DFT results

ordered InGa₀.₅Al₀.₅O₃ in Cm / PBE / shortest Ga–X distance (X in the first shell) 1.946 Å / distance from Ga to its farthest first-shell neighbor 2.190 Å
ordered GaP₀.₅As₀.₅ in Cm / PBEsol / shortest Ga–X distance (X in the first shell) 2.345 Å / distance from Ga to its farthest first-shell neighbor 2.451 Å
GaAl₂ in P3̄m1, (0001) biaxial strain, ε_∥ = +2.4%, ε_⊥ = 0 / PBEsol (remark: doubtful) / shortest Ga–X distance (X in the first shell) 2.906 Å / distance from Ga to its farthest first-shell neighbor 2.933 Å
Mg₂ScGa₃O₈ in Cm / PBE / shortest Ga–X distance (X in the first shell) 1.888 Å / distance from Ga to its farthest first-shell neighbor 2.126 Å